Q: What does PBE give for GaTiO3 [R3c] (remark: doubtful: it includes the strain energy of another functional's geometry)?
A: The enthalpy of mixing ΔH_mix from the R-3c end members Ga2O3 and Ti2O3 is 113.0 meV atom⁻¹.